Simulation summary

r2SCAN predicts that tetragonal InSc<sub>2</sub>YN [P4/mmm] has a DOS near E<sub>F</sub> (about ±0.2 eV) of 0.473 states/eV per atom, a Drude ħω_p (rms average over x, y and z) of 2.949 eV, a bare in-plane plasma frequency ω<sub>p</sub>,ab of 2.940 eV, a c-axis Drude plasma frequency of 2.966 eV, a mean ρ<sub>0</sub> × λ over crystal directions of 20.96 10⁻¹⁶ Ω m² and a bulk resistivity × MFP, basal plane of 20.84 10⁻¹⁶ Ω m². vdW-DF3-opt2 predicts that cubic SnCd [Pm-3m] (using the InSn cell parameters) has a DOS near E<sub>F</sub> (about ±0.2 eV) of 0.517 states/eV per atom and a mean magnitude of the group velocity on the Fermi surface of 11.48 10⁵ m/s. WC predicts that Sc2Pd2Zn [Immm] has a DOS near E<sub>F</sub> (about ±0.2 eV) of 0.690 states/eV per atom. SCAN gives cubic AgNiZr<sub>2</sub> [Fm-3m] a DOS near E<sub>F</sub> (about ±0.2 eV) of 1.234 states/eV per atom and a mean magnitude of the group velocity on the Fermi surface of 3.261 10⁵ m/s. BLYP gives orthorhombic Zr<sub>2</sub>HfLu [Cmmm] a DOS near E<sub>F</sub> (about ±0.2 eV) of 1.393 states/eV per atom and a mean magnitude of the group velocity on the Fermi surface of 4.112 10⁵ m/s. HSE06 predicts that tetragonal Al<sub>6</sub>AgIrTi [P4mm] (using the TiIrCuAl<sub>6</sub> cell parameters) has a DOS near E<sub>F</sub> (about ±0.2 eV) of 0.300 states/eV per atom. HSE06 predicts that Nb3Mo3Al2 [R32] (on the lattice of W3Mo3Al2) has a DOS near E<sub>F</sub> (about ±0.2 eV) of 0.676 states/eV per atom. HSE06 predicts that tetragonal Pb<sub>3</sub>PtBa [I4mm] (remark: doubtful) has a DOS near E<sub>F</sub> (about ±0.2 eV) of 0.295 states/eV per atom. LDA predicts that C49 TiSi<sub>2</sub> has a DOS near E<sub>F</sub> (about ±0.2 eV) of 0.261 states/eV per atom. r²SCAN+rVV10 gives orthorhombic Ni<sub>2</sub>Sc<sub>2</sub>Si [Immm] a DOS near E<sub>F</sub> (about ±0.2 eV) of 0.729 states/eV per atom. HSE06 predicts that orthorhombic VTiTaSi<sub>6</sub> [Fmm2] has a DOS near E<sub>F</sub> (about ±0.2 eV) of 0.328 states/eV per atom. HSE06 predicts that rhombohedral SnZnSSe [R-3m] has a DOS near E<sub>F</sub> (about ±0.2 eV) of 0.039 states/eV per atom.